Simulation summary

Ca3Ag2Al7 (R-3m) by GGA-PBEsol → ΔHf -0.33 eV atom⁻¹
Ti3CN2 (Cmcm), (110) surface, 8.0 Å film by MACE-MPA-0 (machine-learned potential) → surface energy γ 2.36 J/m2
Pb6Te3SeS2 (Pmmm) by HISS (remark: doubtful: the cell and its end members may not have kept one structure) → ΔH_mix relative to Pb2TeSe (Pmmm) and Pb2TeS (Pmmm) 7.59 meV/atom
Au2Ag3Zn6 (C2/m), (100) surface, 12.5 Å film by optB86b-vdW (remark: doubtful) → E_vac − EF 4.59 eV
Ti4Mo3 (R-3m), (0001) slab, 12.8 Å thick film by r2SCAN+SOC (remark: doubtful: it includes the strain energy of another functional's geometry) → surface energy γ 2.81 J/m2
ZrPbO4 (I41/a), (110) slab, 3.7 Å thick film by WC → EA 5.36 eV
ZnGeO3 (Pnma), Si substituting for Ge, 1 in 8 by r²SCAN → substitution energy -2.79 eV
ordered Cd0.5Hg0.5S (Pmc21), (010) slab, 14.3 Å thick film by PBEsol+D3(BJ) (remark: doubtful: it includes the strain energy of another functional's geometry) → surface energy γ 0.50 J/m2